[PBEsol] Sc2TaNbSe8 (C2): K0 = 72 GPa
[HSE06+D3(BJ)] NbWS3Se (P3m1): K0 = 72 GPa
[PBEsol] LaPtAsO6 (P312): K0 = 162 GPa
[PBEsol] ordered CdAs0.5P1.5 (C2): K0 = 51 GPa
[HSE06] Li2TlRhO4 (P2/m): K0 = 107 GPa
[SevenNet-l3i5 (machine-learned potential)] Al6P2AsSb3 (P3m1): K0 = 61 GPa
[PBEsol] ZrFeCo4 (F-43m): K0 = 203 GPa
[PBEsol] BaSbAs (P3m1): K0 = 43 GPa
[MACE-MPA-0 (machine-learned potential)] TaRuAgNi (Pmmm): K0 = 212 GPa
[MACE-MPA-0 (machine-learned potential)] YPtAs (P-6m2): K0 = 117 GPa
[PET-OMat-S (machine-learned potential)] Mg6AgZn (I4/mmm): K0 = 40 GPa
[PBEsol] YNbO4 (yttrium niobate) (P2/c): K0 = 161 GPa
[PBEsol] TaNi6Al (P4/mmm): K0 = 223 GPa
[PBEsol] Ni2P (dinickel phosphide) (Fm-3m): K0 = 205 GPa
[PBEsol] PdNiBi (P-62m): K0 = 93 GPa
[PET-OMAD-S (machine-learned potential)] SrSn3Se4 (Pm-3m): K0 = 45 GPa
[PET-MAD-S 1.6 (machine-learned potential)] LaCuSi3 (I4mm): K0 = 101 GPa
[r2SCAN] In3AlAs2Sb2 (Fmm2): K0 = 53 GPa
[PBEsol] Ag4TiTe2S2 (C2): K0 = 53 GPa
[MACE-MPA-0 (machine-learned potential)] Mo2PtNi (Pmmm): K0 = 258 GPa
[SevenNet-0 (machine-learned potential)] BaAg2SnO4 (I222): K0 = 57 GPa
[PET-MAD-S 1.6 (machine-learned potential)] BaAlSiN3 (P21): K0 = 161 GPa
[PET-OMat-S (machine-learned potential)] Al6PAs3Sb2 (P-4m2): K0 = 62 GPa
[MACE-MPA-0 (machine-learned potential)] RbK3Na2P2 (P3m1): K0 = 16 GPa
[PET-OMAD-S (machine-learned potential)] TiAuZnSi (Pmmm): K0 = 134 GPa
[MACE-MPA-0 (machine-learned potential)] Mg2Sc3Cu (P4/mmm): K0 = 53 GPa
[r2SCAN] Ga4PAs2Sb (P-4m2): K0 = 70 GPa
[HSE06] Pt4Cu3 (R3): K0 = 206 GPa
[MACE-MPA-0 (machine-learned potential)] Na4OBrI (I4mm): K0 = 18 GPa
[MACE-MPA-0 (machine-learned potential)] OsInO4 (P21/c): K0 = 170 GPa
[PET-OMAD-S (machine-learned potential)] Cu2CdGeS2Se2 (Fmm2): K0 = 69 GPa
[PBEsol] Cd2Zn2SSe3 (P3m1): K0 = 60 GPa